Computed values

(1 0 0)-oriented GaPSe4 surface in I-4, #82, 6.0 Å film by PBE => ionization energy 5.8 eV
(11-20)-oriented TaNbC2 surface in P-6m2, #187, 7.4 Å film by PBE => density of states at the Fermi level 0.507 states/eV per atom
Ti4MoWNi2Si8 in Cm, #8 by RPBE => density of states N(E) averaged over approximately EF ± 0.4 eV 0.440 states/eV per atom
InGaAl4N6 in Cm, #8 by revPBE+D3(BJ) (remark: doubtful: it includes the strain energy of another functional's geometry) => formation energy per atom -0.9 eV atom⁻¹